r²SCAN gives Au2Ga2Al (P63/mmc) an absorption of a small sphere in water (400 to 700 nm) of 11 μm²/μm³ and an absorption of a small sphere in water (700 to 1350 nm) of 4.5 μm²/μm³.
r²SCAN predicts that NdNiIn4 (Cmcm, No. 63) has an absorption of a small sphere in water (400 to 700 nm) of 12 μm²/μm³ and an absorption of a small sphere in water (700 to 1350 nm) of 4.4 μm²/μm³.
r²SCAN predicts that Ag4SO4 (I-42m, No. 121) has an absorption of a small sphere in water (400 to 700 nm) of 3.8 μm²/μm³ and an absorption of a small sphere in water (700 to 1350 nm) of 21 μm²/μm³.
r²SCAN predicts that ordered BaPd3In0.5Al0.5 (C2/m, No. 12) has an absorption of a small sphere in water (400 to 700 nm) of 18 μm²/μm³ and an absorption of a small sphere in water (700 to 1350 nm) of 6.8 μm²/μm³.
r²SCAN gives LaRhPdIn2 (P4/nmm) an absorption of a small sphere in water (400 to 700 nm) of 23 μm²/μm³ and an absorption of a small sphere in water (700 to 1350 nm) of 6.0 μm²/μm³.
r²SCAN gives Y2Ir3Al9 (Cmcm, No. 63) an absorption of a small sphere in water (400 to 700 nm) of 9.4 μm²/μm³ and an absorption of a small sphere in water (700 to 1350 nm) of 6.1 μm²/μm³.
r²SCAN gives Y4GeSe2S (P2/m, No. 10) an absorption of a small sphere in water (400 to 700 nm) of 18 μm²/μm³ and an absorption of a small sphere in water (700 to 1350 nm) of 19 μm²/μm³.
r²SCAN gives Mn5Co (P4/mmm) an absorption of a small sphere in water (400 to 700 nm) of 14 μm²/μm³ and an absorption of a small sphere in water (700 to 1350 nm) of 7.3 μm²/μm³.
r²SCAN predicts that Y3Pt8Ag (R3m, No. 160) has an absorption of a small sphere in water (400 to 700 nm) of 14 μm²/μm³ and an absorption of a small sphere in water (700 to 1350 nm) of 5.6 μm²/μm³.
r²SCAN gives ErZn3 (Pnma, No. 62) an absorption of a small sphere in water (400 to 700 nm) of 14 μm²/μm³ and an absorption of a small sphere in water (700 to 1350 nm) of 4.7 μm²/μm³.
r²SCAN predicts that MgInSi (P2_1/m, No. 11) has an absorption of a small sphere in water (400 to 700 nm) of 12 μm²/μm³ and an absorption of a small sphere in water (700 to 1350 nm) of 4.3 μm²/μm³.
r²SCAN predicts that Y2Rh3Pt (R-3m) has an absorption of a small sphere in water (400 to 700 nm) of 13 μm²/μm³ and an absorption of a small sphere in water (700 to 1350 nm) of 3.4 μm²/μm³.
r²SCAN+rVV10 gives Ag2CuSbSe4 (I-42m, No. 121) an absorption of a small sphere in water (400 to 700 nm) of 9.7 μm²/μm³ and an absorption of a small sphere in water (700 to 1350 nm) of 8.2 μm²/μm³.
r²SCAN gives Zn2Ga5Al2 (P-1, No. 2) an absorption of a small sphere in water (400 to 700 nm) of 4.3 μm²/μm³ and an absorption of a small sphere in water (700 to 1350 nm) of 1.4 μm²/μm³.
r²SCAN predicts that Y2NiRuZn (Imm2, No. 44) has an absorption of a small sphere in water (400 to 700 nm) of 13 μm²/μm³ and an absorption of a small sphere in water (700 to 1350 nm) of 5.6 μm²/μm³.
r²SCAN predicts that MgNb3Se6 (P6322) has an absorption of a small sphere in water (400 to 700 nm) of 8.3 μm²/μm³ and an absorption of a small sphere in water (700 to 1350 nm) of 0.48 μm²/μm³.
r²SCAN predicts that Ca2MgPd2 (P4/mbm, No. 127) has an absorption of a small sphere in water (400 to 700 nm) of 34 μm²/μm³ and an absorption of a small sphere in water (700 to 1350 nm) of 5.3 μm²/μm³.
r²SCAN predicts that BiRhTe (Pmn21) has an absorption of a small sphere in water (400 to 700 nm) of 10 μm²/μm³ and an absorption of a small sphere in water (700 to 1350 nm) of 2.6 μm²/μm³.
r²SCAN gives Hf4Ir3Zn (I4/mmm, No. 139) an absorption of a small sphere in water (400 to 700 nm) of 16 μm²/μm³ and an absorption of a small sphere in water (700 to 1350 nm) of 5.2 μm²/μm³.
r²SCAN predicts that Zr4ZnSn (P4/mcc) has an absorption of a small sphere in water (400 to 700 nm) of 17 μm²/μm³ and an absorption of a small sphere in water (700 to 1350 nm) of 6.2 μm²/μm³.
r²SCAN predicts that ordered Hf1.5Zr1.5Sn (Pmmm, No. 47) has an absorption of a small sphere in water (400 to 700 nm) of 16 μm²/μm³ and an absorption of a small sphere in water (700 to 1350 nm) of 4.4 μm²/μm³.
r²SCAN predicts that Sc2RuAl4Ge2 (I4/mmm, No. 139) has an absorption of a small sphere in water (400 to 700 nm) of 13 μm²/μm³ and an absorption of a small sphere in water (700 to 1350 nm) of 6.5 μm²/μm³.
r²SCAN predicts that Sc4NiIn12 (Im-3m, No. 229) has an absorption of a small sphere in water (400 to 700 nm) of 12 μm²/μm³ and an absorption of a small sphere in water (700 to 1350 nm) of 3.8 μm²/μm³.
r²SCAN+rVV10 gives Sr2GaSnAs (P2_1/m, No. 11) an absorption of a small sphere in water (400 to 700 nm) of 14 μm²/μm³ and an absorption of a small sphere in water (700 to 1350 nm) of 3.8 μm²/μm³.